Ni$_2$ZnSi$_2$ (P$\bar{3}$m1) was studied in DFT (r2SCAN), where its average Bader volume of Ni equals 12.2 Å^3, its average Bader volume of Zn equals 11.2 Å^3 and its average Bader volume of Si equals 13.3 Å^3.